Relaxed structures from a DFT study of the reaction Ti(OiPr)4 → Ti(OiPr)3* + OiPr* (dissociative adsorption) on bare TiN(100)

They can include metastable forms and reference structures, such as a clean host or a free molecule. Learned potentials proposed many of the starting structures, and made any amorphous part.

A slab (C12H28N52O4Ti53), relaxed in r2SCAN+rVV10 with the first 52 atoms held:
149
Lattice="10.77 0 0 0 10.77 0 0 0 27.5" pbc="T T F"
N 0 0 6
Ti 2.071 0.414 6
N 4.142 0.828 6
Ti 6.213 1.243 6
N 8.285 1.657 6
Ti 10.356 2.071 6
N 1.657 2.485 6
Ti 3.728 2.9 6
N 5.799 3.314 6
Ti 7.87 3.728 6
N 9.941 4.142 6
Ti 1.243 4.557 6
N 3.314 4.971 6
Ti 5.385 5.385 6
N 7.456 5.799 6
Ti 9.527 6.213 6
N 0.828 6.628 6
Ti 2.9 7.042 6
N 4.971 7.456 6
Ti 7.042 7.87 6
N 9.113 8.285 6
Ti 0.414 8.699 6
N 2.485 9.113 6
Ti 4.557 9.527 6
N 6.628 9.941 6
Ti 8.699 10.356 6
Ti 0 0 8.112
N 2.071 0.414 8.112
Ti 4.142 0.828 8.112
N 6.213 1.243 8.112
Ti 8.285 1.657 8.112
N 10.356 2.071 8.112
Ti 1.657 2.485 8.112
N 3.728 2.9 8.112
Ti 5.799 3.314 8.112
N 7.87 3.728 8.112
Ti 9.941 4.142 8.112
N 1.243 4.557 8.112
Ti 3.314 4.971 8.112
N 5.385 5.385 8.112
Ti 7.456 5.799 8.112
N 9.527 6.213 8.112
Ti 0.828 6.628 8.112
N 2.9 7.042 8.112
Ti 4.971 7.456 8.112
N 7.042 7.87 8.112
Ti 9.113 8.285 8.112
N 0.414 8.699 8.112
Ti 2.485 9.113 8.112
N 4.557 9.527 8.112
Ti 6.628 9.941 8.112
N 8.699 10.356 8.112
N 0 0.001 10.237
Ti 2.075 0.412 10.228
N 4.143 0.827 10.23
Ti 6.204 1.27 10.237
N 8.281 1.659 10.239
Ti 10.349 2.073 10.222
N 1.659 2.486 10.235
Ti 3.746 2.911 10.217
Ti 7.846 3.741 10.227
N 9.934 4.141 10.23
Ti 1.24 4.556 10.22
Ti 9.497 6.206 10.231
N 0.828 6.627 10.235
Ti 2.929 7.047 10.217
Ti 7.021 7.844 10.222
N 9.108 8.283 10.236
Ti 0.423 8.701 10.224
N 2.488 9.112 10.232
Ti 4.558 9.507 10.243
N 6.626 9.941 10.241
Ti 8.698 10.349 10.217
N 5.796 3.32 10.264
N 3.322 4.974 10.26
N 7.455 5.797 10.253
N 4.973 7.452 10.267
Ti 5.41 5.387 10.393
Ti 10.769 0.001 12.233
Ti 4.131 0.828 12.23
Ti 8.296 1.649 12.225
Ti 1.645 2.474 12.222
Ti 9.957 4.133 12.231
Ti 0.819 6.635 12.214
Ti 9.121 8.301 12.224
Ti 2.472 9.113 12.239
Ti 6.638 9.95 12.225
N 3.701 2.891 12.332
N 7.886 3.706 12.339
Ti 3.247 4.96 12.256
N 9.556 6.225 12.342
N 2.871 7.041 12.331
N 2.063 0.418 12.389
N 6.22 1.224 12.377
N 10.354 2.065 12.39
Ti 5.804 3.254 12.393
N 1.24 4.557 12.396
Ti 7.509 5.806 12.376
Ti 4.957 7.512 12.395
N 7.053 7.896 12.35
N 0.411 8.699 12.394
N 4.555 9.546 12.376
N 8.702 10.356 12.39
N 5.381 5.382 12.496
O 7.488 5.778 14.449
H 4.625 0.781 14.507
O 5.634 3.44 14.48
H 10.217 4.899 14.529
Ti 5.609 5.418 14.548
O 4.821 7.236 14.469
H 3.191 9.552 14.512
H 9.72 7.273 14.826
H 7.097 1.239 14.95
H 3.433 2.073 14.879
H 8.951 3.672 14.867
H 2.321 8.017 14.857
H 5.726 9.656 15.086
C 4.312 1.539 15.24
C 9.451 4.566 15.242
C 3.051 8.738 15.233
C 5.45 2.504 15.533
C 8.444 5.678 15.507
C 4.371 8.045 15.546
C 9.125 7.02 15.71
C 6.755 1.787 15.833
H 8.393 7.81 15.877
C 5.472 9.014 15.934
H 4.042 0.986 16.143
H 7.524 2.505 16.124
H 2.641 9.192 16.14
H 9.98 4.305 16.162
H 6.364 8.459 16.228
H 5.161 3.082 16.415
O 5.309 5.377 16.385
H 7.876 5.42 16.41
H 4.194 7.366 16.385
H 6.626 1.071 16.648
H 9.801 6.98 16.568
H 5.166 9.65 16.769
H 3.35 4.099 17.604
C 5.221 5.171 17.763
H 3.175 5.828 17.928
H 5.799 4.266 18.027
C 3.769 4.94 18.161
H 6.859 6.516 18.204
H 5.259 7.256 18.347
C 5.831 6.343 18.526
H 3.68 4.732 19.229
H 5.834 6.142 19.599

A slab (C12H28N52O4Ti53), relaxed in r2SCAN+rVV10 with the first 52 atoms held:
149
Lattice="10.77 0 0 0 10.77 0 0 0 27.5" pbc="T T F"
N 0 0 6
Ti 2.071 0.414 6
N 4.142 0.828 6
Ti 6.213 1.243 6
N 8.285 1.657 6
Ti 10.356 2.071 6
N 1.657 2.485 6
Ti 3.728 2.9 6
N 5.799 3.314 6
Ti 7.87 3.728 6
N 9.941 4.142 6
Ti 1.243 4.557 6
N 3.314 4.971 6
Ti 5.385 5.385 6
N 7.456 5.799 6
Ti 9.527 6.213 6
N 0.828 6.628 6
Ti 2.9 7.042 6
N 4.971 7.456 6
Ti 7.042 7.87 6
N 9.113 8.285 6
Ti 0.414 8.699 6
N 2.485 9.113 6
Ti 4.557 9.527 6
N 6.628 9.941 6
Ti 8.699 10.356 6
Ti 0 0 8.112
N 2.071 0.414 8.112
Ti 4.142 0.828 8.112
N 6.213 1.243 8.112
Ti 8.285 1.657 8.112
N 10.356 2.071 8.112
Ti 1.657 2.485 8.112
N 3.728 2.9 8.112
Ti 5.799 3.314 8.112
N 7.87 3.728 8.112
Ti 9.941 4.142 8.112
N 1.243 4.557 8.112
Ti 3.314 4.971 8.112
N 5.385 5.385 8.112
Ti 7.456 5.799 8.112
N 9.527 6.213 8.112
Ti 0.828 6.628 8.112
N 2.9 7.042 8.112
Ti 4.971 7.456 8.112
N 7.042 7.87 8.112
Ti 9.113 8.285 8.112
N 0.414 8.699 8.112
Ti 2.485 9.113 8.112
N 4.557 9.527 8.112
Ti 6.628 9.941 8.112
N 8.699 10.356 8.112
N 10.768 -0.001 10.236
Ti 2.071 0.416 10.223
N 4.143 0.828 10.232
Ti 6.205 1.27 10.236
N 8.28 1.659 10.237
Ti 10.348 2.072 10.223
N 1.658 2.486 10.237
Ti 3.745 2.917 10.218
Ti 7.845 3.743 10.22
N 9.933 4.141 10.233
Ti 1.24 4.556 10.222
Ti 9.5 6.207 10.232
N 0.826 6.627 10.24
Ti 2.926 7.04 10.219
Ti 7.024 7.843 10.215
N 9.108 8.282 10.236
Ti 0.42 8.699 10.221
N 2.488 9.111 10.236
Ti 4.563 9.503 10.235
N 6.627 9.942 10.239
Ti 8.695 10.348 10.221
N 5.797 3.319 10.261
N 3.321 4.975 10.263
N 7.455 5.798 10.26
N 4.973 7.452 10.261
Ti 5.401 5.387 10.398
Ti 10.768 -0.001 12.232
Ti 4.13 0.827 12.22
Ti 8.298 1.645 12.222
Ti 1.644 2.47 12.226
Ti 9.949 4.133 12.231
Ti 0.815 6.637 12.224
Ti 9.119 8.299 12.223
Ti 2.471 9.112 12.231
Ti 6.635 9.953 12.23
N 3.702 2.888 12.343
N 7.887 3.709 12.319
Ti 3.236 4.959 12.273
N 7.059 7.895 12.324
N 2.063 0.415 12.389
N 6.217 1.222 12.383
N 10.352 2.064 12.391
Ti 5.812 3.256 12.401
N 1.234 4.554 12.395
Ti 7.505 5.808 12.404
N 9.548 6.222 12.361
N 2.871 7.048 12.353
Ti 4.965 7.521 12.4
N 0.412 8.701 12.393
N 4.547 9.549 12.361
N 8.703 10.355 12.39
N 5.373 5.379 12.468
O 5.058 7.352 14.421
O 5.829 3.398 14.464
Ti 5.418 5.372 14.468
O 7.366 5.77 14.454
H 4.077 1.183 14.589
H 9.991 4.654 14.606
H 3.343 9.503 14.746
H 5.698 10.062 14.652
H 8.611 3.532 14.854
H 9.643 7.086 14.944
H 6.423 1.541 15.033
H 6.947 8.92 15.21
H 1.833 4.266 15.262
C 9.173 4.362 15.281
C 5.754 2.332 15.4
C 5.967 9.344 15.435
C 4.34 1.769 15.477
C 8.257 5.552 15.54
H 2.778 7.984 15.486
C 4.919 8.239 15.512
H 3.615 2.578 15.554
C 3.503 8.795 15.567
H 1.695 5.98 15.661
C 9.055 6.814 15.826
O 4.248 5.205 15.887
C 1.868 4.986 16.084
H 8.396 7.643 16.083
H 9.649 4.033 16.208
H 4.232 1.099 16.332
H 7.641 5.321 16.422
H 5.095 7.652 16.425
H 6.029 9.897 16.376
H 3.326 9.333 16.502
H 7.277 3.111 16.721
H 9.745 6.65 16.657
C 6.242 2.773 16.773
H 1.059 4.759 16.781
C 3.215 4.941 16.787
H 5.627 3.588 17.158
H 3.353 3.925 17.195
H 6.197 1.937 17.474
H 3.074 6.932 17.621
C 3.274 5.914 17.959
H 4.263 5.89 18.42
H 2.532 5.649 18.716

A slab (C12H28N52O4Ti53), relaxed in r2SCAN+rVV10 with the first 52 atoms held:
149
Lattice="10.77 0 0 0 10.77 0 0 0 27.5" pbc="T T F"
N 0 0 6
Ti 2.071 0.414 6
N 4.142 0.828 6
Ti 6.214 1.243 6
N 8.285 1.657 6
Ti 10.356 2.071 6
N 1.657 2.485 6
Ti 3.728 2.9 6
N 5.799 3.314 6
Ti 7.87 3.728 6
N 9.942 4.142 6
Ti 1.243 4.557 6
N 3.314 4.971 6
Ti 5.385 5.385 6
N 7.456 5.799 6
Ti 9.527 6.214 6
N 0.828 6.628 6
Ti 2.9 7.042 6
N 4.971 7.456 6
Ti 7.042 7.87 6
N 9.113 8.285 6
Ti 0.414 8.699 6
N 2.485 9.113 6
Ti 4.557 9.527 6
N 6.628 9.942 6
Ti 8.699 10.356 6
Ti 0 0 8.112
N 2.071 0.414 8.112
Ti 4.142 0.828 8.112
N 6.214 1.243 8.112
Ti 8.285 1.657 8.112
N 10.356 2.071 8.112
Ti 1.657 2.485 8.112
N 3.728 2.9 8.112
Ti 5.799 3.314 8.112
N 7.87 3.728 8.112
Ti 9.942 4.142 8.112
N 1.243 4.557 8.112
Ti 3.314 4.971 8.112
N 5.385 5.385 8.112
Ti 7.456 5.799 8.112
N 9.527 6.214 8.112
Ti 0.828 6.628 8.112
N 2.9 7.042 8.112
Ti 4.971 7.456 8.112
N 7.042 7.87 8.112
Ti 9.113 8.285 8.112
N 0.414 8.699 8.112
Ti 2.485 9.113 8.112
N 4.557 9.527 8.112
Ti 6.628 9.942 8.112
N 8.699 10.356 8.112
N 10.769 0.004 10.232
Ti 2.066 0.414 10.227
N 4.146 0.832 10.23
Ti 6.228 1.274 10.219
Ti 10.327 2.086 10.218
N 1.657 2.487 10.237
Ti 3.757 2.9 10.234
Ti 1.216 4.553 10.234
N 3.315 4.97 10.241
Ti 5.417 5.366 10.221
Ti 9.508 6.181 10.22
N 0.823 6.625 10.234
Ti 2.904 7.044 10.219
N 4.972 7.452 10.235
Ti 7.046 7.841 10.227
N 9.113 8.283 10.238
Ti 0.416 8.694 10.223
N 2.485 9.114 10.234
Ti 4.554 9.54 10.222
N 6.629 9.943 10.234
Ti 8.698 10.384 10.232
N 8.283 1.661 10.261
N 5.804 3.316 10.263
N 9.938 4.14 10.259
N 7.456 5.794 10.266
Ti 7.871 3.727 10.403
Ti 4.139 0.81 12.234
Ti 1.672 2.478 12.216
Ti 3.299 4.984 12.224
Ti 0.835 6.645 12.223
Ti 4.949 7.466 12.221
Ti 9.122 8.298 12.218
Ti 2.485 9.114 12.23
Ti 6.621 9.924 12.21
Ti 0.018 10.764 12.232
N 6.209 1.216 12.318
N 10.38 2.06 12.321
N 9.534 6.237 12.331
N 2.072 0.413 12.392
Ti 8.302 1.577 12.401
N 3.703 2.898 12.371
Ti 5.725 3.299 12.402
N 7.871 3.723 12.421
Ti 10.005 4.155 12.399
N 1.264 4.566 12.387
N 5.358 5.402 12.352
Ti 7.437 5.875 12.41
N 2.897 7.048 12.391
N 7.035 7.893 12.368
N 0.418 8.698 12.391
N 4.555 9.525 12.391
N 8.705 10.326 12.375
Ti 7.892 3.707 14.329
H 3.812 1.307 14.51
O 8.294 1.765 14.496
O 5.921 3.278 14.487
O 9.843 4.13 14.493
O 7.45 5.653 14.515
H 10.621 6.686 14.599
H 10.295 10.534 14.613
H 5.494 0.68 14.67
H 6.39 8.117 14.739
H 0.11 1.448 14.823
H 3.353 3.662 15.031
H 1.011 4.484 14.976
H 7.92 10.01 15.108
C 4.701 1.247 15.155
H 5.526 5.821 15.18
C 10.312 0.638 15.281
C 0.016 4.673 15.405
C 5.177 2.651 15.52
C 6.539 6.1 15.505
C 8.886 1.081 15.587
C 10.617 6.177 15.566
C 6.622 7.604 15.674
C 3.984 3.514 15.912
H 9.657 6.41 16.03
H 7.636 7.885 15.967
C 8.025 10.665 15.975
H 4.384 0.711 16.053
H 0.048 0.317 16.196
H 0.652 6.585 16.182
H 7.032 0.21 16.297
H 4.293 4.489 16.289
H 8.928 1.782 16.436
H 5.842 2.543 16.393
H 5.929 7.947 16.446
H 0.139 2.909 16.657
H 3.386 3.017 16.681
H 6.869 4.325 16.736
C 10.7 3.974 16.752
C 6.855 5.416 16.831
H 8.488 10.094 16.784
H 9.702 4.098 17.184
H 7.83 5.744 17.199
H 0.652 4.404 17.449
H 6.107 5.659 17.589

A slab (C12H28N52O4Ti53), relaxed in r2SCAN+rVV10 with the first 52 atoms held:
149
Lattice="10.77 0 0 0 10.77 0 0 0 27.5" pbc="T T F"
N 0 0 6
Ti 2.071 0.414 6
N 4.142 0.828 6
Ti 6.213 1.243 6
N 8.285 1.657 6
Ti 10.356 2.071 6
N 1.657 2.485 6
Ti 3.728 2.9 6
N 5.799 3.314 6
Ti 7.87 3.728 6
N 9.941 4.142 6
Ti 1.243 4.557 6
N 3.314 4.971 6
Ti 5.385 5.385 6
N 7.456 5.799 6
Ti 9.527 6.213 6
N 0.828 6.628 6
Ti 2.9 7.042 6
N 4.971 7.456 6
Ti 7.042 7.87 6
N 9.113 8.285 6
Ti 0.414 8.699 6
N 2.485 9.113 6
Ti 4.557 9.527 6
N 6.628 9.941 6
Ti 8.699 10.356 6
Ti 0 0 8.112
N 2.071 0.414 8.112
Ti 4.142 0.828 8.112
N 6.213 1.243 8.112
Ti 8.285 1.657 8.112
N 10.356 2.071 8.112
Ti 1.657 2.485 8.112
N 3.728 2.9 8.112
Ti 5.799 3.314 8.112
N 7.87 3.728 8.112
Ti 9.941 4.142 8.112
N 1.243 4.557 8.112
Ti 3.314 4.971 8.112
N 5.385 5.385 8.112
Ti 7.456 5.799 8.112
N 9.527 6.213 8.112
Ti 0.828 6.628 8.112
N 2.9 7.042 8.112
Ti 4.971 7.456 8.112
N 7.042 7.87 8.112
Ti 9.113 8.285 8.112
N 0.414 8.699 8.112
Ti 2.485 9.113 8.112
N 4.557 9.527 8.112
Ti 6.628 9.941 8.112
N 8.699 10.356 8.112
N 10.767 0.005 10.24
Ti 2.065 0.432 10.217
N 4.147 0.832 10.24
Ti 6.239 1.259 10.237
Ti 3.703 2.899 10.239
N 5.797 3.317 10.243
Ti 7.884 3.745 10.235
N 9.942 4.139 10.245
Ti 1.228 4.536 10.228
N 3.317 4.97 10.243
Ti 5.418 5.392 10.221
Ti 9.498 6.207 10.205
N 0.825 6.624 10.241
Ti 2.908 7.034 10.221
N 4.971 7.456 10.233
Ti 7.042 7.844 10.217
N 9.112 8.287 10.234
Ti 0.417 8.701 10.228
N 2.488 9.115 10.236
Ti 4.558 9.528 10.223
N 6.628 9.941 10.239
Ti 8.694 10.371 10.221
N 8.285 1.665 10.261
Ti 10.348 2.084 10.311
N 1.653 2.483 10.255
N 7.455 5.799 10.269
Ti 4.155 0.825 12.231
Ti 5.797 3.326 12.234
Ti 3.296 4.973 12.23
Ti 0.847 6.656 12.232
Ti 4.968 7.458 12.233
Ti 9.103 8.277 12.219
Ti 2.499 9.11 12.227
Ti 6.622 9.948 12.224
Ti 0.011 10.696 12.227
N 2.081 0.39 12.345
N 7.848 3.754 12.343
Ti 9.925 4.229 12.292
N 5.369 5.388 12.347
N 7.036 7.888 12.327
N 6.204 1.239 12.397
Ti 8.253 1.634 12.373
N 10.356 2.071 12.407
Ti 1.696 2.475 12.365
N 3.737 2.902 12.395
N 1.254 4.586 12.36
N 9.525 6.234 12.357
N 2.902 7.042 12.389
N 0.417 8.696 12.403
N 4.559 9.526 12.391
N 8.698 10.336 12.355
Ti 7.439 5.813 12.574
O 8.597 1.612 14.446
O 1.401 2.252 14.433
Ti 10.26 2.623 14.428
O 7.311 5.976 14.432
H 5.635 7.173 14.556
H 10.274 6.338 14.786
H 3.194 1.432 14.94
H 6.194 2.707 14.948
H 7.063 0.412 15.039
H 3.393 3.886 15.042
H 7.673 8.536 14.98
C 6.455 6.765 15.199
C 2.393 2.021 15.421
C 7.679 1.223 15.461
O 10.07 3.844 15.745
H 0.948 5.921 15.749
C 6.783 2.394 15.817
H 5.284 5.07 15.818
C 10.655 6.174 15.798
C 7.202 7.958 15.781
C 2.964 3.345 15.889
H 7.389 3.245 16.135
H 1.382 0.272 16.178
H 2.172 3.954 16.329
C 5.783 5.925 16.275
H 6.526 8.616 16.332
C 9.87 5.044 16.449
H 8.802 5.291 16.381
H 10.543 7.103 16.363
H 9.096 10.638 16.359
H 7.985 7.612 16.46
C 1.805 1.205 16.559
H 6.089 2.125 16.617
H 3.751 3.195 16.632
C 8.442 0.689 16.66
H 5.045 6.511 16.827
H 6.529 5.549 16.98
H 9.053 1.484 17.098
H 1.012 1.772 17.055
H 2.572 0.962 17.297
H 7.753 0.32 17.423
C 10.252 4.836 17.906
H 0.548 4.611 17.995
H 9.689 4.003 18.331
H 10.039 5.732 18.493

A slab (C12H28N52O4Ti53), relaxed in r2SCAN+rVV10 with the first 52 atoms held:
149
Lattice="10.77 0 0 0 10.77 0 0 0 27.5" pbc="T T F"
N 0 0 6
Ti 2.071 0.414 6
N 4.142 0.828 6
Ti 6.213 1.243 6
N 8.285 1.657 6
Ti 10.356 2.071 6
N 1.657 2.485 6
Ti 3.728 2.9 6
N 5.799 3.314 6
Ti 7.87 3.728 6
N 9.941 4.142 6
Ti 1.243 4.557 6
N 3.314 4.971 6
Ti 5.385 5.385 6
N 7.456 5.799 6
Ti 9.527 6.213 6
N 0.828 6.628 6
Ti 2.9 7.042 6
N 4.971 7.456 6
Ti 7.042 7.87 6
N 9.113 8.285 6
Ti 0.414 8.699 6
N 2.485 9.113 6
Ti 4.557 9.527 6
N 6.628 9.941 6
Ti 8.699 10.356 6
Ti 0 0 8.112
N 2.071 0.414 8.112
Ti 4.142 0.828 8.112
N 6.213 1.243 8.112
Ti 8.285 1.657 8.112
N 10.356 2.071 8.112
Ti 1.657 2.485 8.112
N 3.728 2.9 8.112
Ti 5.799 3.314 8.112
N 7.87 3.728 8.112
Ti 9.941 4.142 8.112
N 1.243 4.557 8.112
Ti 3.314 4.971 8.112
N 5.385 5.385 8.112
Ti 7.456 5.799 8.112
N 9.527 6.213 8.112
Ti 0.828 6.628 8.112
N 2.9 7.042 8.112
Ti 4.971 7.456 8.112
N 7.042 7.87 8.112
Ti 9.113 8.285 8.112
N 0.414 8.699 8.112
Ti 2.485 9.113 8.112
N 4.557 9.527 8.112
Ti 6.628 9.941 8.112
N 8.699 10.356 8.112
N 10.767 0.003 10.241
Ti 2.066 0.434 10.218
N 4.147 0.832 10.238
Ti 6.237 1.259 10.241
Ti 3.702 2.897 10.242
N 5.797 3.317 10.242
Ti 7.884 3.745 10.236
N 9.943 4.137 10.245
Ti 1.229 4.535 10.229
N 3.318 4.969 10.243
Ti 5.419 5.39 10.221
Ti 9.498 6.206 10.204
N 0.825 6.623 10.242
Ti 2.907 7.034 10.222
N 4.971 7.456 10.233
Ti 7.041 7.843 10.217
N 9.112 8.288 10.233
Ti 0.417 8.699 10.228
N 2.488 9.115 10.234
Ti 4.558 9.53 10.224
N 6.628 9.941 10.239
Ti 8.693 10.372 10.22
N 8.285 1.666 10.262
Ti 10.351 2.082 10.316
N 1.653 2.483 10.26
N 7.456 5.799 10.269
Ti 4.153 0.822 12.235
Ti 5.799 3.326 12.232
Ti 3.296 4.974 12.232
Ti 0.847 6.657 12.232
Ti 4.967 7.458 12.232
Ti 9.103 8.278 12.217
Ti 2.499 9.108 12.224
Ti 6.621 9.947 12.224
Ti 0.011 10.694 12.228
N 2.078 0.388 12.338
N 7.849 3.756 12.343
Ti 9.927 4.23 12.29
N 5.371 5.388 12.349
N 7.036 7.887 12.322
N 6.204 1.239 12.399
Ti 8.252 1.634 12.376
N 10.357 2.07 12.414
Ti 1.706 2.469 12.377
N 3.74 2.902 12.388
N 1.256 4.586 12.363
N 9.525 6.234 12.356
N 2.902 7.041 12.389
N 0.417 8.695 12.402
N 4.559 9.523 12.393
N 8.698 10.336 12.356
Ti 7.439 5.815 12.575
Ti 10.252 2.633 14.421
O 7.315 5.995 14.435
O 8.577 1.634 14.45
O 1.396 2.264 14.459
H 5.636 7.19 14.535
H 4 1.289 14.723
H 10.066 6.387 14.817
H 6.284 2.93 14.912
H 3.649 3.714 14.909
H 7.679 8.568 14.924
H 6.956 0.56 15.056
H 2.726 0.144 15.231
C 6.46 6.802 15.185
C 3.239 1.073 15.486
C 7.628 1.33 15.467
C 2.256 2.23 15.593
H 0.863 6.047 15.602
O 10.091 3.871 15.729
C 7.201 8.013 15.736
C 6.82 2.571 15.797
C 2.968 3.561 15.752
H 2.245 4.376 15.78
C 10.567 6.23 15.775
H 5.278 5.135 15.856
H 7.484 3.374 16.122
C 5.794 5.992 16.287
H 6.515 8.687 16.257
H 3.772 0.936 16.429
H 10.469 7.139 16.374
H 7.976 7.69 16.435
H 8.936 10.66 16.397
H 1.618 2.062 16.473
C 9.933 5.043 16.486
H 6.085 2.368 16.579
H 8.855 5.242 16.57
C 8.347 0.766 16.679
H 3.555 3.58 16.674
H 5.07 6.6 16.834
H 6.545 5.625 16.991
H 9.018 1.521 17.1
H 7.633 0.469 17.45
H 0.817 4.625 17.807
C 10.514 4.818 17.874
H 10.039 3.957 18.348
H 10.358 5.694 18.507

A slab (C12H28N52O4Ti53), relaxed in r2SCAN+rVV10 with the first 52 atoms held:
149
Lattice="10.77 0 0 0 10.77 0 0 0 27.5" pbc="T T F"
N 0 0 6
Ti 2.071 0.414 6
N 4.142 0.828 6
Ti 6.213 1.243 6
N 8.285 1.657 6
Ti 10.356 2.071 6
N 1.657 2.485 6
Ti 3.728 2.9 6
N 5.799 3.314 6
Ti 7.87 3.728 6
N 9.941 4.142 6
Ti 1.243 4.557 6
N 3.314 4.971 6
Ti 5.385 5.385 6
N 7.456 5.799 6
Ti 9.527 6.213 6
N 0.828 6.628 6
Ti 2.9 7.042 6
N 4.971 7.456 6
Ti 7.042 7.87 6
N 9.113 8.285 6
Ti 0.414 8.699 6
N 2.485 9.113 6
Ti 4.557 9.527 6
N 6.628 9.941 6
Ti 8.699 10.356 6
Ti 0 0 8.112
N 2.071 0.414 8.112
Ti 4.142 0.828 8.112
N 6.213 1.243 8.112
Ti 8.285 1.657 8.112
N 10.356 2.071 8.112
Ti 1.657 2.485 8.112
N 3.728 2.9 8.112
Ti 5.799 3.314 8.112
N 7.87 3.728 8.112
Ti 9.941 4.142 8.112
N 1.243 4.557 8.112
Ti 3.314 4.971 8.112
N 5.385 5.385 8.112
Ti 7.456 5.799 8.112
N 9.527 6.213 8.112
Ti 0.828 6.628 8.112
N 2.9 7.042 8.112
Ti 4.971 7.456 8.112
N 7.042 7.87 8.112
Ti 9.113 8.285 8.112
N 0.414 8.699 8.112
Ti 2.485 9.113 8.112
N 4.557 9.527 8.112
Ti 6.628 9.941 8.112
N 8.699 10.356 8.112
N 10.767 0.003 10.241
Ti 2.065 0.433 10.216
N 4.148 0.832 10.237
Ti 6.238 1.259 10.24
Ti 3.703 2.898 10.241
N 5.798 3.317 10.242
Ti 7.885 3.746 10.237
N 9.943 4.137 10.248
Ti 1.228 4.535 10.23
N 3.318 4.969 10.243
Ti 5.419 5.39 10.221
Ti 9.499 6.205 10.207
N 0.825 6.623 10.242
Ti 2.907 7.033 10.223
N 4.971 7.455 10.231
Ti 7.042 7.844 10.215
N 9.113 8.287 10.234
Ti 0.417 8.699 10.228
N 2.488 9.114 10.234
Ti 4.558 9.529 10.223
N 6.629 9.941 10.238
Ti 8.693 10.373 10.221
N 8.286 1.666 10.262
Ti 10.351 2.083 10.317
N 1.653 2.483 10.26
N 7.456 5.799 10.27
Ti 4.153 0.821 12.233
Ti 5.8 3.326 12.232
Ti 3.297 4.974 12.231
Ti 0.845 6.656 12.235
Ti 4.966 7.459 12.231
Ti 9.104 8.277 12.219
Ti 2.5 9.108 12.223
Ti 6.622 9.948 12.223
Ti 0.012 10.693 12.228
N 2.08 0.386 12.332
N 7.848 3.758 12.345
Ti 9.926 4.229 12.297
N 5.369 5.388 12.347
N 7.038 7.889 12.317
N 6.204 1.239 12.397
Ti 8.252 1.635 12.377
N 10.358 2.069 12.42
Ti 1.708 2.468 12.377
N 3.74 2.901 12.386
N 1.257 4.584 12.363
N 9.524 6.234 12.362
N 2.902 7.041 12.388
N 0.417 8.695 12.402
N 4.559 9.524 12.39
N 8.698 10.337 12.359
Ti 7.438 5.817 12.575
O 1.405 2.235 14.446
Ti 10.257 2.611 14.432
O 7.284 6.023 14.438
H 5.644 7.279 14.449
O 8.561 1.652 14.456
H 3.997 1.246 14.725
H 6.192 2.876 14.856
H 3.665 3.674 14.88
H 0.781 5.977 15.027
H 7.687 8.58 14.976
H 6.954 0.555 15.061
H 9.802 6.311 15.05
C 6.409 6.846 15.143
H 2.716 0.119 15.253
C 3.236 1.048 15.492
C 7.6 1.351 15.463
C 2.261 2.213 15.583
C 6.759 2.582 15.746
C 2.983 3.54 15.725
H 2.27 4.364 15.741
H 5.127 5.214 15.687
C 10.684 6.154 15.675
O 10.23 3.798 15.801
C 7.149 8.03 15.754
H 7.402 3.42 16.017
C 5.626 6.05 16.175
H 6.453 8.717 16.244
H 0.102 7.054 16.267
H 3.771 0.923 16.437
H 1.619 2.062 16.463
H 7.875 7.681 16.491
H 8.923 10.737 16.454
H 6.044 2.396 16.55
H 3.571 3.567 16.645
C 10.453 4.948 16.575
C 8.309 0.835 16.703
H 4.872 6.677 16.657
H 8.382 5.354 16.901
H 6.29 5.653 16.945
H 8.954 1.616 17.116
H 0.584 4.771 17.184
H 7.587 0.54 17.466
C 9.271 5.167 17.504
H 9.1 4.284 18.122
H 9.442 6.024 18.16
